Calculated properties

| formula | case | functional | remark | reaction energy relative to the separated reactants [eV] | reaction energy ΔE, separated reactants → product, at the most favorable site found [eV] |
|---|---|---|---|---|---|
| bare Ru(0001) | reaction ZnEt2 → ZnEt* + Et* (dissociative adsorption), 1.01 nm² cell | rev-vdW-DF2//r²SCAN+rVV10 | not checked against measurements | -2.22 | -2.37 |